Calculated properties

Task: estimate the r²SCAN result for an In atom (bonded to 6 O at 2.05 to 2.52 Å) in amorphous In-Ga-O with In:Ga = 2:1 (quenched, defect-free, sample ID 8) (remark: such values missed their lab check, which had only other elements; a learned potential made the glass).
Answer: quadrupole coupling C_Q of ¹¹⁵In 340 MHz and field-gradient asymmetry η 0.38